First-principles data

Q: What does HSE06 give for C at an interstitial site (C(i)) in alpha-antimony telluride?
A: The shortest C–Te bond length, q = -2 is 2.11 Å.

Task: estimate the HSE06 result for a substitutional C impurity at the As site (CAs) in alpha-arsenic telluride (4i Wyckoff site, 3 Te neighbours, mean distance 2.67 Å).
Answer: shortest C–Te bond length, q = +1 2.04 Å, C dopant offset from the lattice site at q = +1 0.88 Å, shortest C–Te bond length, q = 0 2.08 Å and C dopant offset from the lattice site at q = 0 0.81 Å